Relaxed structures from a DFT study of interstitial O near the interface of amorphous HfO2 on amorphous Al2O3

They can include metastable forms and reference structures, such as a clean host or a free molecule. Learned potentials proposed many of the starting structures, and made any amorphous part.

A periodic cell (Al52Hf40O159), relaxed in r2SCAN:
251
Lattice="11 0 0 0 11 0 0 0 23.3476" pbc="T T T"
Al 7.742 5.729 0.028
O 0.752 4.544 0.116
Hf 0.027 6.566 0.138
Hf 1.198 9.499 0.184
Hf 4.734 2.347 0.434
O 2.347 0.177 0.54
O 9.687 3.077 0.525
O 3.736 5.512 0.533
O 6.969 7.217 0.677
Hf 8.195 1.816 0.816
Hf 4.44 10.091 1.039
O 1.627 7.644 1.134
O 9.912 8.119 1.078
Hf 7.983 8.918 1.103
O 4.311 7.945 1.335
O 8.564 10.931 1.462
O 1.038 2.066 1.649
O 7.551 4.968 1.631
O 6.243 9.867 1.832
O 5.103 3.805 1.945
Hf 5.33 5.871 1.871
O 4.402 1.214 1.998
O 10.378 5.806 2.067
Hf 0.09 3.828 2.16
O 0.783 9.494 2.338
O 7.09 1.754 2.61
O 3.29 10.065 2.688
Hf 2.38 0.967 2.86
Hf 10.612 7.822 3.033
O 1.68 4.294 3.11
Hf 2.854 8.069 3.071
O 8.365 8.933 3.144
O 0.684 10.703 3.105
O 3.893 6.353 3.284
Hf 8.32 5.179 3.448
Hf 7.388 10.873 3.394
O 9.558 3.485 3.526
O 6.543 6.416 3.534
Hf 5.368 2.693 3.685
O 1.304 6.96 3.695
O 3.615 1.886 4.226
O 9.342 6.833 4.23
O 7.087 3.887 4.391
O 9.013 0.472 4.464
O 1.303 1.279 4.581
O 4.535 4.315 4.568
Hf 2.585 5.252 4.597
Hf 7.418 7.906 4.748
O 6.345 9.726 4.738
O 10.818 8.918 4.842
O 3.21 8.567 4.942
O 6.515 1.486 5.127
Hf 8.476 2.417 5.069
Hf 10.92 10.954 5.25
O 2.028 3.623 5.681
Hf 5.666 5.557 5.724
O 7.7 5.993 5.765
O 5.746 7.589 5.914
Hf 4.631 9.3 6.041
O 4.205 0.278 6.11
O 10.273 2.017 6.138
O 10.044 5.077 6.137
O 1.297 6.084 6.087
Hf 10.498 7.204 6.125
Hf 2.656 1.677 6.153
O 8.591 8.565 6.19
O 3.781 5.921 6.471
O 1.456 10.93 6.711
O 8.095 3.143 6.897
O 4.426 2.846 7.013
Hf 0.643 4.159 7.017
Hf 5.705 1.241 7.178
O 0.892 8.201 7.34
O 9.949 10.564 7.288
O 7.781 0.798 7.501
Hf 8.417 5.068 7.498
O 6.271 5.018 7.592
Hf 7.967 9.815 7.558
Hf 2.526 6.963 7.688
O 5.912 10.117 7.689
O 1.556 2.387 7.843
O 3.683 8.708 7.845
O 9.543 6.923 7.876
Hf 9.498 1.752 8.039
Hf 0.654 9.959 8.311
O 10.073 3.78 8.406
O 1.477 5.339 8.431
O 3.856 0.801 8.655
Hf 4.91 4.006 8.685
O 6.033 2.316 8.959
O 10.977 0.769 9.349
O 4.114 5.886 9.316
O 8.411 9.256 9.367
Hf 4.276 9.935 9.416
Hf 2.217 1.658 9.625
O 8.384 5.447 9.551
O 3.169 3.514 9.677
O 2.125 10.348 9.736
O 2.227 7.307 9.935
Hf 9.445 7.323 9.869
O 10.997 8.682 9.893
O 8.89 2.153 9.976
O 5.795 8.442 10.008
Hf 2.173 5.225 10.31
O 5.839 10.922 10.439
Hf 9.578 4.02 10.508
O 0.779 3.763 10.556
O 5.613 3.963 10.805
Hf 5.625 1.863 10.901
Hf 4.534 7.134 10.863
O 10.548 6.037 11
Hf 7.249 9.589 11.051
O 3.725 1.506 11.243
O 3.634 8.958 11.225
Hf 10.175 0.829 11.279
Hf 1.513 8.888 11.323
O 8.372 7.851 11.486
O 1.28 1.431 11.579
O 8.232 0.269 11.769
O 3.211 5.943 12.012
O 6.137 6.479 12.023
O 10.158 2.674 12.124
O 8.248 4.412 12.05
Al 6.516 4.737 12.061
O 10.972 10.102 12.095
Al 0.863 3.156 12.225
Al 2.746 1.201 12.719
O 6.484 2.078 12.719
Al 10.746 6.263 12.761
O 1.115 7.445 12.82
Al 7.481 7.314 12.967
O 6.835 9.079 12.992
O 0.64 4.761 13.095
O 2.127 10.457 13.213
Al 8.126 1.316 13.336
O 2.243 2.898 13.354
O 4.266 0.628 13.624
O 9.068 6.323 13.558
Al 2.728 6.613 13.615
O 9.816 0.708 13.693
O 6.579 4.576 13.858
Al 0.336 10.656 13.859
Al 8.371 4.524 13.968
O 3.54 8.191 13.99
Al 5.632 1.53 14.2
Al 3.58 10.014 14.246
O 8.633 2.793 14.309
O 7.023 0.456 14.538
O 4.366 5.851 14.482
Al 1.524 4.088 14.665
O 6.746 7.288 14.734
Al 6.832 9.69 14.659
O 0.868 1.194 14.879
Al 10.226 2.102 14.911
Al 4.889 7.515 15.009
Al 5.377 4.593 15.126
O 1.943 5.84 15.061
O 10.825 9.622 15.202
O 10.84 3.798 15.343
O 5.176 9.488 15.296
O 5.224 2.779 15.403
O 8.227 9.158 15.611
O 8.428 5.185 15.793
O 3.091 10.832 15.761
Al 8.207 7.281 15.874
Al 2.196 1.354 16.025
O 2.414 3.206 15.977
O 9.98 7.062 16.204
O 9.667 1.201 16.329
Al 9.321 10.404 16.338
Al 10.257 5.175 16.426
Al 0.052 8.441 16.491
O 4.286 7.326 16.675
Al 2.301 6.261 16.794
O 5.849 4.879 16.874
Al 4.35 10.309 16.985
O 1.627 7.921 17.128
Al 5.521 2.388 17.172
Al 7.633 4.66 17.323
O 0.745 5.498 17.339
O 5.332 0.71 17.371
O 7.262 2.846 17.368
O 7.348 7.155 17.466
Al 8.528 1.647 17.562
O 10.343 9.685 17.623
O 8.016 10.973 17.596
O 2.494 1.561 17.735
Al 2.544 3.397 17.77
Al 5.604 7.614 17.797
O 9.613 4.38 17.942
O 3.201 5.175 17.902
O 5.506 9.326 18.013
O 2.96 10.09 18.176
O 4.419 3.162 18.416
Al 4.914 4.977 18.452
Al 2.13 8.671 18.647
Al 6.836 10.281 18.667
O 1.18 3.542 18.948
Al 0.173 5.037 19.009
O 9.152 2.046 19.135
O 7.628 5.127 19.061
Al 2.691 0.522 19.234
O 5.325 6.583 19.169
Al 10.69 10.389 19.219
Al 7.992 6.985 19.253
O 0.858 0.644 19.544
O 9.713 6.915 19.486
O 7.621 8.875 19.476
Al 8.836 3.844 19.579
O 0.703 9.012 19.642
O 1.114 6.269 19.94
O 3.076 7.927 19.902
O 6.703 0.45 20.08
Al 1.007 2.309 20.2
O 2.76 2.003 20.289
O 5.372 4.445 20.266
Al 3.99 3.222 20.387
Al 0.007 7.586 20.395
O 9.448 10.763 20.393
Al 8.273 1.277 20.527
O 3.783 10.666 20.511
O 10.28 4.242 20.55
Al 2.697 6.331 20.743
O 7.867 3.05 20.863
Al 5.724 6.101 20.986
O 7.259 6.991 20.993
O 2.998 4.561 21.107
Al 3.987 8.912 21.101
Al 7.229 8.733 21.182
Al 5.283 0.326 21.254
O 5.09 2.265 21.419
O 5.656 9.407 21.512
Al 6.412 3.5 21.637
O 4.33 7 21.707
O 0.492 2.415 21.913
O 0.077 8.151 22.102
Al 9.492 10.594 22.144
O 8.454 0.999 22.305
Al 10.368 3.858 22.353
O 6.382 5.099 22.421
O 1.944 6.392 22.391
O 8.338 9.282 22.44
O 9.402 5.529 22.744
O 3.072 8.996 22.707
Al 2.515 4.607 22.883
O 0.011 10.944 22.909
O 5.119 0.423 23.033
O 2.864 2.849 23.214
Al 1.387 1.617 23.296
O 6.668 2.734 23.297
Al 3.302 7.205 23.34

A periodic cell (Al52Hf40O159, charge -1, net moment 1 μB), relaxed in r2SCAN:
251
Lattice="11 0 0 0 11 0 0 0 23.3476" pbc="T T T"
Al 3.32 7.113 0.013
O 0.79 4.455 0.159
Hf 1.235 9.441 0.267
O 2.505 0.102 0.445
Hf 4.744 2.259 0.438
Hf 0.054 6.44 0.396
O 3.778 5.415 0.511
O 9.732 2.984 0.581
O 7.091 7.238 0.579
Hf 8.186 1.797 0.832
Hf 4.521 9.94 0.935
Hf 8.042 8.9 1.095
O 1.761 7.562 1.174
O 9.949 8.072 1.239
O 4.437 7.792 1.301
O 8.586 10.943 1.482
O 1.212 1.935 1.593
O 7.438 4.98 1.6
Hf 5.347 5.82 1.849
O 6.3 9.787 1.799
O 5.057 3.735 1.934
O 4.46 1.096 2.003
O 10.158 5.456 2.056
O 0.865 9.858 2.244
Hf 0.011 3.49 2.324
O 3.448 9.88 2.627
Hf 2.436 0.702 2.721
O 7.085 1.774 2.652
O 1.571 4.408 3.039
Hf 2.83 7.988 3.09
Hf 10.59 8.521 3.182
O 8.396 9.068 3.195
Hf 8.432 5.31 3.336
O 3.816 6.264 3.282
Hf 7.324 10.878 3.39
O 6.552 6.494 3.48
O 10.745 1.724 3.561
Hf 5.282 2.671 3.667
O 9.376 3.56 3.672
O 1.053 7.301 3.728
O 3.462 1.91 4.087
O 9.405 7.019 4.164
O 6.956 3.99 4.37
O 1.565 0.496 4.49
O 4.458 4.271 4.593
Hf 2.561 5.081 4.557
O 8.743 0.511 4.687
Hf 7.434 7.928 4.748
O 6.277 9.718 4.71
O 3.202 8.433 4.997
O 10.687 9.316 5.001
Hf 8.267 2.519 5.087
O 6.341 1.587 5.19
Hf 10.765 0.328 5.328
O 1.819 3.462 5.524
Hf 5.733 5.522 5.64
O 7.759 6.015 5.694
O 5.716 7.532 5.88
O 1.414 6.07 6.027
Hf 10.582 7.216 6.043
Hf 4.62 9.266 6.025
O 4.148 0.233 6.064
Hf 2.642 1.619 6.074
O 10.102 5.164 6.133
O 10.287 2.169 6.224
O 8.523 8.599 6.24
O 3.875 5.619 6.732
O 1.35 0.141 6.853
O 4.276 2.803 6.888
O 8.098 3.229 6.915
Hf 0.631 4.128 7.014
Hf 5.598 1.249 7.216
O 0.94 8.243 7.28
O 9.858 10.713 7.373
O 6.33 5.037 7.537
Hf 8.455 5.161 7.486
O 7.662 0.897 7.566
Hf 7.929 9.898 7.553
Hf 2.56 6.955 7.688
O 5.869 10.12 7.664
O 1.633 2.484 7.847
O 9.623 6.974 7.837
O 3.709 8.688 7.864
Hf 9.395 1.827 8.087
Hf 0.602 9.993 8.287
O 10.059 3.849 8.421
Hf 4.704 4.17 8.394
O 1.481 5.343 8.409
O 3.862 0.81 8.643
O 5.878 2.52 8.848
O 4.072 5.978 9.328
O 8.354 9.269 9.344
O 10.974 0.867 9.364
Hf 4.285 9.95 9.424
O 8.383 5.533 9.538
Hf 2.203 1.68 9.601
O 3.192 3.556 9.696
O 2.102 10.362 9.71
Hf 9.423 7.379 9.845
O 2.108 7.328 9.903
O 10.946 8.758 9.881
O 8.826 2.236 9.995
O 5.787 8.494 10.036
Hf 2.153 5.271 10.309
O 5.868 0.026 10.378
Hf 9.57 4.089 10.517
O 0.764 3.814 10.559
Hf 5.545 2.031 10.796
O 5.573 4.068 10.871
Hf 4.576 7.143 10.9
O 10.528 6.097 11.005
Hf 7.236 9.664 11.051
O 3.697 1.506 11.228
O 3.614 8.948 11.203
Hf 10.196 0.86 11.28
Hf 1.494 8.899 11.286
O 8.385 7.926 11.492
O 1.273 1.471 11.584
O 8.268 0.29 11.759
O 3.195 6.004 12.009
O 10.149 2.712 12.114
O 8.263 4.483 12.066
Al 6.526 4.787 12.092
O 6.165 6.537 12.059
O 10.977 10.132 12.094
Al 0.854 3.195 12.224
O 6.47 2.086 12.644
Al 2.735 1.226 12.716
Al 10.741 6.309 12.765
O 1.111 7.484 12.834
Al 7.509 7.382 12.976
O 6.828 9.132 12.996
O 0.627 4.798 13.1
O 2.127 10.481 13.21
Al 8.122 1.354 13.302
O 2.234 2.934 13.35
O 4.239 0.667 13.647
O 9.074 6.382 13.58
Al 2.719 6.649 13.624
O 9.818 0.734 13.691
O 6.595 4.604 13.878
Al 0.339 10.673 13.858
Al 8.383 4.559 13.981
O 3.549 8.216 13.996
Al 5.63 1.575 14.144
O 8.635 2.82 14.295
Al 3.574 10.039 14.252
O 7.019 0.504 14.513
O 4.372 5.876 14.481
Al 1.526 4.098 14.67
O 6.76 7.317 14.74
Al 6.837 9.741 14.666
O 0.87 1.206 14.879
Al 10.221 2.114 14.909
Al 4.904 7.542 15.011
Al 5.383 4.619 15.132
O 1.947 5.851 15.071
O 10.839 9.636 15.211
O 10.842 3.808 15.345
O 5.184 9.513 15.3
O 5.23 2.806 15.377
O 8.238 9.185 15.604
O 8.442 5.196 15.802
O 3.065 10.799 15.78
Al 8.222 7.299 15.874
Al 2.197 1.34 16.029
O 2.413 3.198 15.979
O 9.994 7.073 16.212
O 9.664 1.207 16.327
Al 9.348 10.407 16.346
Al 10.261 5.176 16.442
Al 0.074 8.446 16.497
O 4.322 7.35 16.679
Al 2.287 6.252 16.81
O 5.867 4.888 16.878
Al 4.355 10.286 16.991
Al 5.519 2.382 17.142
O 1.635 7.913 17.154
O 5.304 0.713 17.329
Al 7.649 4.648 17.332
O 7.262 2.836 17.359
O 0.741 5.497 17.359
O 7.386 7.164 17.481
Al 8.528 1.64 17.568
O 10.368 9.679 17.637
O 8.032 10.96 17.604
O 2.494 1.538 17.738
Al 2.555 3.378 17.772
Al 5.636 7.61 17.806
O 9.611 4.364 17.943
O 3.211 5.168 17.887
O 5.546 9.327 18.031
O 2.968 10.047 18.199
O 4.42 3.152 18.394
Al 4.917 4.965 18.45
Al 2.118 8.638 18.698
Al 6.898 10.233 18.699
O 1.188 3.528 18.941
Al 0.18 5.034 19.041
O 9.162 2.032 19.135
O 7.645 5.113 19.071
Al 2.707 0.489 19.239
O 5.35 6.566 19.166
Al 10.711 10.346 19.25
Al 8.038 6.96 19.271
O 0.875 0.61 19.545
O 9.754 6.861 19.544
O 7.686 8.849 19.509
Al 8.851 3.826 19.597
O 0.691 8.959 19.716
O 3.087 7.89 19.926
O 1.14 6.242 19.967
O 6.738 0.409 20.09
Al 1.015 2.288 20.188
O 2.772 1.969 20.277
O 5.379 4.413 20.253
Al 4.001 3.187 20.388
O 9.47 10.759 20.403
Al 8.297 1.261 20.537
Al 0.026 7.522 20.527
O 3.811 10.621 20.529
O 10.3 4.197 20.565
Al 2.713 6.285 20.782
O 7.863 3.021 20.855
Al 5.755 6.067 20.973
O 7.292 6.964 20.994
O 3.003 4.511 21.096
Al 4.016 8.853 21.119
Al 5.315 0.288 21.25
Al 7.282 8.698 21.22
O 5.111 2.215 21.397
O 5.691 9.349 21.529
Al 6.413 3.467 21.637
O 4.352 6.934 21.698
O 0.518 2.376 21.904
O 0.087 8.045 22.247
Al 9.565 10.613 22.154
O 8.51 1.004 22.317
Al 10.428 3.832 22.401
O 6.421 5.073 22.389
O 1.96 6.314 22.424
O 8.408 9.295 22.454
O 3.142 8.908 22.741
O 9.456 5.476 22.765
Al 2.521 4.536 22.886
O 0.12 10.918 22.865
O 5.239 0.366 23.028
O 2.916 2.773 23.141
Al 1.467 1.522 23.221
O 6.662 2.713 23.298
Al 7.782 5.7 23.343

A periodic cell (Al52Hf40O159, charge -2), relaxed in r2SCAN:
251
Lattice="11 0 0 0 11 0 0 0 23.3476" pbc="T T T"
Al 7.949 5.361 0.012
Al 3.336 7.205 0.064
Al 0.531 1.643 0.174
O 0.701 4.507 0.178
Hf 0.057 6.634 0.311
Hf 1.289 9.562 0.34
Hf 4.727 2.15 0.465
O 3.725 5.531 0.617
O 2.605 0.027 0.701
O 7.143 7.043 0.68
Hf 8.242 1.93 0.777
Hf 7.993 8.798 1.072
Hf 4.496 9.938 1.074
O 10.194 2.192 1.21
O 9.993 8.188 1.217
O 1.777 7.747 1.269
O 4.445 7.835 1.376
O 8.444 10.928 1.375
O 1.557 2.144 1.598
O 7.461 4.867 1.713
Hf 5.447 5.799 1.82
O 6.309 9.675 1.887
O 5.046 3.72 1.956
O 10.149 5.54 1.984
O 4.583 1.044 2.133
Hf 0.137 3.775 2.24
O 0.803 10.037 2.328
O 7.212 1.837 2.673
Hf 2.459 0.73 2.772
O 3.483 9.875 2.879
O 1.693 4.51 3.106
Hf 10.651 8.542 3.149
Hf 2.92 7.955 3.178
O 8.485 9.068 3.169
Hf 7.409 10.892 3.264
Hf 8.481 5.285 3.398
O 3.965 6.263 3.379
O 6.618 6.483 3.518
Hf 5.353 2.625 3.65
O 9.617 3.554 3.672
O 1.105 7.335 3.764
O 3.529 1.863 4.164
O 9.475 7.023 4.157
O 1.275 0.909 4.425
O 7.098 3.979 4.379
O 8.972 0.545 4.486
O 4.587 4.207 4.642
Hf 2.727 5.087 4.651
Hf 7.515 7.967 4.727
O 6.375 9.751 4.705
Hf 8.404 2.497 5.031
O 10.771 9.224 5.044
O 3.248 8.303 5.145
O 6.449 1.582 5.199
Hf 10.787 0.173 5.481
O 1.898 3.494 5.568
Hf 5.83 5.55 5.592
O 7.853 6.027 5.679
O 5.825 7.563 5.909
O 1.484 6.071 6.045
Hf 10.68 7.204 6.017
Hf 4.701 9.274 6.011
O 4.167 0.228 6.092
Hf 2.646 1.625 6.082
O 10.179 5.139 6.115
O 10.321 2.099 6.184
O 8.581 8.627 6.239
O 3.944 5.637 6.671
O 1.439 0.037 6.824
O 4.298 2.786 6.917
O 8.191 3.211 6.885
Hf 0.701 4.159 7.038
Hf 5.659 1.254 7.171
O 1.008 8.226 7.316
O 9.924 10.665 7.428
O 7.74 0.869 7.528
O 6.4 5.026 7.487
Hf 8.522 5.146 7.455
Hf 7.954 9.874 7.574
Hf 2.663 6.977 7.657
O 5.912 10.134 7.664
O 1.628 2.446 7.847
O 9.688 6.961 7.818
O 3.776 8.71 7.877
Hf 9.448 1.83 8.072
O 10.123 3.841 8.419
Hf 4.805 4.155 8.392
O 1.531 5.394 8.416
Hf 0.678 9.951 8.35
O 3.914 0.842 8.708
O 5.974 2.499 8.812
O 4.132 5.966 9.29
O 0.029 0.851 9.375
O 8.407 9.24 9.354
Hf 4.314 9.97 9.437
O 8.425 5.518 9.507
Hf 2.216 1.693 9.633
O 3.252 3.543 9.65
O 2.148 10.37 9.737
Hf 9.466 7.352 9.831
O 0.023 8.7 9.905
O 8.879 2.217 9.98
O 2.266 7.346 9.964
O 5.803 8.492 10.025
Hf 2.229 5.245 10.293
O 5.905 0.015 10.384
Hf 9.6 4.08 10.512
O 0.853 3.774 10.552
Hf 5.532 2.007 10.749
O 5.609 4.051 10.787
Hf 4.541 7.176 10.88
O 10.559 6.051 10.991
Hf 7.265 9.633 11.047
Hf 10.213 0.864 11.285
O 3.692 1.53 11.263
O 3.663 9.007 11.254
Hf 1.542 8.904 11.359
O 8.403 7.885 11.472
O 1.28 1.449 11.616
O 8.285 0.273 11.736
O 8.251 4.459 12.02
Al 6.515 4.781 12.041
O 3.223 5.954 12.007
O 6.152 6.528 12.018
O 10.18 2.733 12.1
O 10.979 10.117 12.087
Al 0.889 3.193 12.238
O 6.452 2.049 12.593
Al 2.733 1.202 12.746
Al 10.753 6.277 12.756
O 1.119 7.454 12.826
Al 7.505 7.347 12.952
O 6.851 9.105 12.977
O 0.66 4.787 13.105
O 2.111 10.437 13.216
Al 8.107 1.327 13.275
O 2.243 2.907 13.388
O 9.076 6.341 13.536
O 4.23 0.609 13.641
O 9.823 0.739 13.649
Al 2.732 6.578 13.636
O 6.569 4.583 13.825
Al 0.321 10.656 13.864
Al 8.357 4.542 13.951
O 3.519 8.174 13.985
Al 5.619 1.536 14.096
O 8.613 2.801 14.251
Al 3.561 9.996 14.266
O 7.006 0.465 14.47
O 4.359 5.842 14.453
Al 1.519 4.066 14.717
O 6.735 7.297 14.71
Al 6.809 9.702 14.651
O 0.852 1.178 14.887
Al 10.2 2.105 14.89
Al 4.874 7.507 15.009
Al 5.373 4.585 15.113
O 1.943 5.816 15.097
O 10.799 9.607 15.194
O 5.237 2.763 15.315
O 10.808 3.798 15.329
O 5.157 9.463 15.276
O 8.198 9.162 15.608
O 8.393 5.199 15.75
O 3.043 10.778 15.788
Al 8.168 7.279 15.88
O 2.366 3.161 16.031
Al 2.158 1.318 16.072
O 9.942 7.072 16.202
O 9.622 1.185 16.284
Al 9.303 10.39 16.343
Al 10.209 5.171 16.426
Al 0.035 8.434 16.506
O 4.229 7.301 16.66
O 5.822 4.912 16.837
Al 2.273 6.233 16.846
Al 4.307 10.252 17.018
Al 5.522 2.31 17.076
O 1.601 7.909 17.16
O 5.348 0.626 17.293
O 7.251 2.816 17.306
Al 7.58 4.652 17.288
O 0.672 5.519 17.363
Al 8.513 1.625 17.549
O 7.307 7.117 17.461
O 10.353 9.706 17.622
O 8.003 10.946 17.588
O 2.441 1.496 17.783
Al 5.539 7.506 17.816
Al 2.574 3.328 17.856
O 9.501 4.359 17.88
O 3.133 5.144 17.965
O 5.476 9.241 18.016
O 4.436 3.111 18.181
O 2.934 10.061 18.233
Al 4.84 4.83 18.51
Al 6.822 10.211 18.643
Al 2.072 8.652 18.701
O 1.095 3.52 18.949
Al 0.132 5.06 19.036
O 7.528 5.075 19.046
O 9.191 1.981 19.11
O 5.259 6.459 19.176
Al 7.952 6.937 19.248
Al 10.672 10.372 19.249
Al 2.674 0.511 19.307
O 7.642 8.836 19.445
Al 8.741 3.782 19.513
O 9.668 6.929 19.507
O 0.837 0.617 19.626
O 0.64 8.978 19.678
O 3.035 7.919 19.947
O 1.025 6.303 20.018
O 6.714 0.336 20.072
Al 0.938 2.307 20.234
O 2.701 2.041 20.298
O 5.126 4.335 20.412
O 9.44 10.704 20.433
Al 8.256 1.217 20.503
O 10.15 4.308 20.451
Al 10.913 7.597 20.523
O 3.755 10.642 20.566
O 7.675 2.926 20.654
Al 2.607 6.367 20.817
O 7.181 6.956 20.926
Al 3.74 3.191 21.048
Al 5.68 6.013 21.012
O 2.713 4.637 21.14
Al 7.233 8.679 21.147
Al 3.975 8.876 21.134
Al 5.305 0.244 21.268
O 5.102 2.078 21.429
O 5.657 9.329 21.461
Al 6.363 3.399 21.64
O 4.289 6.932 21.732
O 0.319 2.511 21.934
Al 10.284 4.101 22.221
O 0.127 8.266 22.214
Al 9.486 10.562 22.191
O 8.508 1.02 22.291
O 6.448 5.031 22.39
O 8.326 9.234 22.44
O 1.9 6.453 22.524
O 9.574 5.935 22.581
O 3.164 8.954 22.774
O 3.246 3.071 22.884
Al 2.473 4.678 22.968
O 0.018 10.99 22.98
O 5.22 0.247 23.076
O 8.817 3.717 23.1
O 6.544 2.657 23.322
